Crystal, Space group, Case, Functional, Remark, Result, experimental value
hexagonal Mo3PN4, "P63/mcm, no. 193", -, r2SCAN+rVV10, -, cell volume per atom 10.8 Å3/atom, -
tetragonal SrTiC, "P4/nmm, no. 129", -, r2SCAN, the magnetic order is undecided, net spin moment 0.06 μ_B/atom, -
rhombohedral Ba6Nb3Mo4O21, "R-3, no. 148", -, r2SCAN, -, bulk elastic modulus 176 GPa, -
TiTaMn6, P4/mmm, no spin, r2SCAN, -, cell volume per atom 12.0 Å3/atom, -
triclinic ZrNb2O5, "P-1, no. 2", -, r2SCAN, -, density ρ 5.84 g cm⁻³; energy above the lowest-energy combination of other phases 74 meV per atom; cohesive energy 7.04 eV atom⁻¹, -
Sr2B, I4/mmm, -, r2SCAN, -, heat of formation -0.19 eV atom⁻¹, -
monoclinic Cu(OH)Br, "P21/c, no. 14", -, r2SCAN+rVV10, -, calculated direct band gap 0.65 eV, -
hexagonal BiMnO3, "P63cm, no. 185", -, r2SCAN+rVV10, -, density ρ 7.82 g cm⁻³; cohesive energy 4.58 eV atom⁻¹, BiMnO3 (perovskite): density = 8.43 g/cm³ (from unit-cell volume)
tetragonal Sr4O3, "P4/nmm, no. 129", -, r2SCAN, -, cell volume per atom 22.7 Å3/atom, -
rhombohedral In(NO2)3, "R-3, no. 148", -, HSE06, -, calculated band gap 3.76 eV, -
hexagonal Re2FeB, "P63/mmc, no. 194", (10-12) facet, r2SCAN, -, E_surf 2.28 J m-2, -
orthorhombic Nb5Pd, "Cmmm, no. 65", -, r2SCAN, -, bulk elastic modulus 185 GPa, -